When a vacancy on the O sublattice in hafnia (HfO$_2$) in Pca2$_1$ (charge -1, spin 1/2, on the O site with 4 Hf at a mean 2.18 Å, about C1 symmetry, nucleus: Hf with 6 O at 2.08 to 2.40 Å, with the most spin) is calculated with DD-PBE0 on HSE06 geometries (remark: the electron may be partly the host's own), the site spin magnetisation (Voronoi-cell integration) is 0.226 electrons.

When the band of the antisymmetric Si-H stretch of SiH3 bonded to Si (one mode per cell) at the reacting site after the step SiH4(g) → SiH3* + H* (at an atom of a step's edge and the lower terrace's nearest (bare Si and bare C); with very narrow terraces) on otherwise H-covered 4H-SiC(000-1) with bilayer steps (lateral cell size 2.6 nm²) is calculated with GGA-PBEsol (remark: not checked against measurements; the product may have lower forms; rough, from few k-points), the integrated IR absorption intensity per cell, summed over both in-plane polarisations is 200 km/mol.

We ran ωB97M-V/C-PCM//B3LYP-D4 on NH$_3$-assisted hydrolysis of the Si–O bond in the SiO$_2$ cluster model Si(OSiH$_3$)$_2$F-OSiH$_3$ in aqueous solution (3 extra explicit H2O, [etchant] = 1 M, associative alternative to the lowest pathway found) (remark: this method missed its lab check) and found that its ΔG‡(25 °C, largest rise from reactants or any earlier minimum) is 60.9 kJ mol⁻¹.

We ran r²SCAN on C on Si's site next to interstitial H in alpha-quartz SiO2 in P3221 (charge -1, C1 symmetry, local vibrational mode: the 2nd highest of 6, a bend or wag of H across its bond to C) and found that its ν$_{harm}$ is 1489 cm^-1, its harmonic frequency with ¹³C substituted for ¹²C at the defect C atom is 1486 cm^-1 and its harmonic LVM frequency with one ¹⁶O located 1.41 Å from the defect C replaced by ¹⁸O is 1487 cm^-1.

We ran optB88-vdW//r2SCAN+rVV10 on the reaction Hf(NMe2)4 → C8H23HfN4* + H* (by C-H scission; Hf(NMe2)4 = tetrakis(dimethylamido)hafnium) at a full inhibitor layer of bis(dimethylamino)dimethylsilane (bound by SiMe2(NMe2)2 → SiC6H17N2* + ½ H2; 2.0 per nm²), less one molecule per cell, on bare (110) face of molybdenum (lateral cell area: 1.54 nm²) (remark: not checked against measurements; the inhibitors move aside, over an unknown barrier) and found that its reaction energy before product desorption, relative to the separated reactants is -1.70 eV.

We ran RPBE//rev-vdW-DF2 on *CHCHC(CHC)CHCH + *O → *CHCHC(CHC)CHC + *OH on Ni(111) (remark: not checked against measurements) and found that its reaction energy E$_{rxn}$, non-interacting separate adsorbates is 0.20 eV.

When a substitutional F impurity at the O site next to a substitutional Mg impurity at the Al site in α-aluminum oxide (ground-state configuration in each charge state) is calculated with HSEsol (remark: the pair may not be bound; not checked against measurements), the relaxation volume of the defect with charge -2, electron chemical potential at the VBM is 10.8 Å^3, the relaxation volume (charge state -2, electron reservoir at the CBM) is -5.1 Å^3, the slope of defect formation energy vs. (001) biaxial tensile strain, charge state -2, Fermi level at VBM is -493 meV/%, the lowest slope of formation energy vs. tensile strain among defect orientations, uniaxial stress along [100], charge -2, Fermi level at the valence band maximum is -192 meV/% and the strain coefficient of the formation energy (tension positive) for uniaxial loading along [100] with free lateral relaxation, most positive over orientations, charge -2, Fermi level at E$_V$ is -156 meV/%.

We ran RPBE//rev-vdW-DF2 on AlCl3* → AlCl2* + Cl* on Al/Co-terminated CoAl(110) (remark: this method puts whole depositions too far uphill) and found that its reaction energy E$_{rxn}$, non-interacting separate adsorbates is -0.29 eV.

We ran r²SCAN on BiReO$_4$ in Cmcm (geometry optimized at the r²SCAN level, axis convention a < c < b) and found that its specific Sharvin conductance, (001) plane is 0.305 ×10¹⁵ S/m², its specific Sharvin conductance, (100) plane is 0.381 ×10¹⁵ S/m², its specific Sharvin conductance, (010) plane is 0.0424 ×10¹⁵ S/m², its specific Sharvin conductance, (110) plane is 0.373 ×10¹⁵ S/m², its specific Sharvin conductance, (101) plane is 0.447 ×10¹⁵ S/m² and its specific Sharvin conductance, (011) plane is 0.286 ×10¹⁵ S/m².

We ran PBE0-D3(BJ)//ωB97X-D3(BJ) on gaseous SeH(SiH3) (name: hydrido(silyl)selenium) (remark: not checked against measurements; the ion is at best metastable) and found that its adiabatic electron affinity (AEA) is -0.16 eV and its vertical photodetachment energy of the anion is 1.37 eV.

We ran DFT-LDA on polar orthorhombic (Pca21) ZrO2 with Y on 6.25% of the cation sites and compensating vacancies on 1.56% of the O sites, with the dopants filling adjacent cation planes in turn, normal to the polar phase's c axis (stress-free, Zr30Y2O63 cell, single domain, axis 1 the long one and 3 along the polarization as counted from fluorite) (remark: not checked against measurements) and found that its piezoelectric coefficient e$_{33}$ is -0.77 C m⁻², its piezoelectric coefficient e$_{31}$ is 0.41 C m⁻², its piezoelectric coefficient e$_{32}$ is -1.56 C m⁻², its piezoelectric coefficient e$_{15}$ is 0.09 C m⁻² and its piezoelectric coefficient e$_{24}$ is 1.02 C m⁻².

When the reaction O-H* + Hf(NMe2)4 → O-Hf(NMe2)3* + HNMe2 (first ligand exchange) on OH-terminated β-Ga$_2$O$_3$(010) with 5.8 terminal OH/nm² plus 5.8 bridging OH/nm² (1.37 nm² slab cell) is calculated with RPBE//r2SCAN+rVV10 (remark: r2SCAN+rVV10 missed its lab check on barriers; a barrierless path may exist; a lower path may exist; other bonds change too), the ΔE‡ (from the start of the path) is 0.21 eV, the transition-state energy relative to the separated reactants is 1.06 eV, the E$_a$,rev (from adsorbed products) is 0.90 eV and the effective energy barrier including the desorption step (largest climb from any state to any later state) is 1.06 eV.

We ran RPBE//rev-vdW-DF2 on Mo(NH$_2$)F$_6$* dissociation to Mo(NH)F$_6$* and H* on the Mo/N termination of β-Mo$_2$N(001) and found that its activation energy from the adsorbed reactant is 1.33 eV.

When SiF2 adsorbed on β-Si3N4(0001) with 6.0 NH2 and 6.0 NH per nm² (coverage 0.67 per nm², reacted: SiNH2F2 (with NH2 from the surface, on Si)) is calculated with rev-vdW-DF2//r2SCAN+rVV10 (remark: not checked against measurements; other products may be lower), the reactive chemisorption energy, gas-phase reference (negative = exothermic) is -1.59 eV.

When N on O's site in amorphous InGaZnO4 (cooled at 3 K/ps) (at an O site originally bonded to Zn at 1.98 Å, In at 2.15 Å, In at 2.17 Å, In at 2.19 Å) is calculated with HISS (remark: a learned potential made the glass; not checked against measurements, and a related check on crystals missed; one site in one model), the (+1/-1) CTL below the CBM is 1.46 eV and the (+1/-1) CTL above the VBM is 2.10 eV.

We ran r²SCAN on a silicon vacancy (V_Si) in the vicinity of the Si(001)-Si$_4$O$_5$N$_2$ interface (d = 8.9 Å into Si from interface 2, 4 bonded Si neighbours) (remark: one site in one model; a nearby site is lower; a lower state of another sort isn't counted; the defect moves or rebonds away from this site; the same calculation in HSE06 missed its lab check) and found that its effective Hubbard correlation energy U of the defect at charge -2 is 0.59 eV.